Computed values

[r2SCAN ΔSCF] beta-Ga2O3 in C2/m, Rh on Ga's site, charge 0, on the Ga site with 6 O at 1.94 to 2.07 Å, atom: Ga with 4 O at 1.83 to 1.87 Å, 3.4 Å from the defect (remark: such values missed their lab check, which had only other elements): Ga 2p binding energy shift with respect to the corresponding site in the pristine bulk = -0.11 eV, Ga 2p XPS chemical shift vs. the mean of all gallium sites in the defect-free crystal = -0.07 eV, Ga 2p initial-state CLS vs. the equivalent site in defect-free bulk = -0.08 eV, final-state relaxation contribution to the Ga 2p BE shift from the perfect-lattice value at the same site = -0.03 eV
[LAK ΔSCF on r2SCAN geometries] amorphous Ga-Zn oxide (Ga:Zn = 2:1), metal with a share of the trapped electrons at interstitial H (charge -1; with two electrons trapped on metals) (remark: not checked against measurements; a learned potential made the glass; without the cell's charged background, about 0.2 eV higher per unit of positive charge; most sites include a lasting rearrangement of the glass; most sites are probably less stable than at charge +1): Ga 2p core-level shift (CLS) averaged over 7 Ga sites and referenced to the mean Ga binding energy in the defect-free film = -0.50 eV, ΔE_B(Ga 2p) relative to the Ga average in the defect-free film (minimum of 7 Ga sites) = -0.81 eV, highest Ga 2p core-level shift among 7 Ga sites, relative to the mean Ga 2p binding energy of the defect-free film = -0.20 eV
[LAK ΔSCF on r2SCAN geometries] amorphous InGaZnO4 with a low mass density of 5.53 g cm⁻³, Ga atom (with a share of the trapped electrons; neighbours O at 1.86, 1.91 and 1.91 Å; nearest metal Zn at 2.49 Å; 1.87 Å from the defect) at an O vacancy (charge 0; the missing O was bonded to 1 Ga and 2 Zn; nearest metals Zn at 1.7 Å, Ga at 1.9 Å, Zn at 2.5 Å, Zn at 3.3 Å and Ga at 3.8 Å) (remark: not checked against measurements; a learned potential made the glass; it may ionize in a larger cell): Ga 2p core-level binding energy shift relative to the Ga average in the defect-free film = -1.27 eV
[r2SCAN ΔSCF] gallium phosphide, point defect As_Ga, charge 0, atom: Ga with 4 P at 2.36 Å, 3.9 Å from the defect (remark: such values missed their lab check, which had only other elements): Ga 2p binding energy shift with respect to the pristine bulk = 0.04 eV, initial-state Ga 2p binding-energy shift with respect to the pristine crystal = 0.06 eV, ΔE_B(Ga 2p) due to final-state effects (vs. the pristine host) = -0.02 eV